Computed values

YLaGeI$_{2}$, 2D sheet | DFT (r2SCAN) | calculated smallest valence-to-conduction band gap at the same k-point: 0.779 eV
monoclinic InCo$_{2}$Sb (space group P2$_{1}$, No. 4), uniaxially strained by +0.75% along [001] | PET-MAD-S 1.6 (machine-learned potential) | strain-induced change in total energy: 0.271 meV atom⁻¹ | axial stress under uniaxial loading (tensile positive): 0.756 GPa
cubic AlTi$_{3}$N (space group Pm$\bar{3}$m, No. 221), uniaxially strained by +1% along [110] | DFT (LDA) | axial stress under uniaxial loading (tensile positive): 1.100 GPa
NaCl-type SrTe, +2% strain along [111], no Poisson relaxation | DFT (PBE) | static dielectric constant ε$_{0}$: 12.3
vacancy-ordered double perovskite Rb2TeBr6 (space group Fm-3m) | DFT (PBEsol) (remark: without LO-TO splitting) | maximum zone-center phonon frequency (no LO-TO splitting): 205 cm-1
rhombohedral Ti$_{5}$C$_{2}$N$_{3}$ (space group R$\bar{3}$m, No. 166) | DFT (LDA) | formation energy from the elements: -1.76 eV/atom
cubic TaAlBa$_{2}$O$_{6}$ (space group Fm$\bar{3}$m, No. 225), starting from the C2/m structure | RPBE | bulk elastic modulus: 149 GPa
monoclinic HfCl$_{4}$ (space group P2/c, No. 13), uniaxially strained by -0.5% along [001] | GLLB-SC | electron effective mass m*: 2.46 mₑ
beta-quartz GeO2 (space group P6222) | DFT (LDA) (remark: doubtful: it includes the strain energy of another functional's geometry) | relative energy E$_{rel}$ (reference: C2/c structure): 32.35 meV atom⁻¹
monoclinic CuVI$_{2}$H (space group P2/m, No. 10), lattice parameters set to VCuI$_{2}$F values | DFT (PBEsol) | maximum site-projected spin moment: 1.951 Bohr magnetons
tetragonal ordered Hf$_{0.25}$Ti$_{0.75}$O$_{2}$ (space group I4/mmm, No. 139) | DFT (PBE) | formation energy from the elements: -2.87 eV/atom
Bi$_{2}$Te$_{2}$Se, 2D sheet, +1.5% equibiaxial in-plane strain | PBE+rVV10L | ionization energy: 5.57 eV